Computed values

Within LDA, Ba_Sr in SrRuIr₂Ga₄ (R-3m) (on 1 of 4 sublattice sites) is found to have an average DOS within approximately ±0.4 eV of the Fermi level of 0.437 states/eV per atom.

The (11-20) surface of SrMnTeO6 (P312) (7.6 Å film) was studied in r2SCAN+rVV10, where its maximum atom-resolved spin moment equals 2.601 μB.

Within PET-MAD-S 1.6 (machine-learned potential), Pt substituting for Au (14-fold site) in CaAu6Si2 (P4/mmm) (1 in 24) is found to have a substitution energy E_sub of -0.25 eV.

Within HSE06, O_N in Li₇AuN₂ (Cmmm) (on 1 of 12 sublattice sites) is found to have a calculated largest eigenvalue gap in the neighborhood of the Fermi level of 0.367 eV and a calculated electronic gap between occupied and empty levels of 0.000 eV.

BaSr4Ca (P4/mmm) was studied in PBEsol, where its average DOS within approximately ±0.2 eV of the Fermi level equals 1.216 states/eV per atom.

BiTeSeCl4 (P-1) was studied in vdW-DF-cx (remark: doubtful), where its electron band mass equals 5.52 m_e.

Within SevenNet-0 (machine-learned potential), Ta₅W₄Ru (P4/mmm) is found to have a K0 of 251 GPa.

Within HSE06, the Ta₃W₂Mo₃ (100) surface (Immm) (film thickness 6.4 Å) (remark: doubtful: the cells may differ in a second way, such as a distortion that only some of them made, so their differences needn't come from the stated change) is found to have a workfunction of 3.95 eV.